Computed values

Compound & Symmetry & System & Method & Result \\
\hline
orthorhombic ordered Ir$_2$Si$_{0.5}$Ge$_{0.5}$ & Pmn2$_1$, orthorhombic & - & HSE06 hybrid DFT & ΔH$_f$ -0.42 eV atom⁻¹ \\
monoclinic BiKO$_2$ (1 0 0) surface & C2/c, monoclinic & 15.9 Å film & r2SCAN meta-GGA & surface energy 0.51 J/m2 \\